DFT results

Formula	Space group	Theory	Formation energy from the elements [eV per atom]
TiCuSi	P6₃/mmc	RPA@r2SCAN	-0.44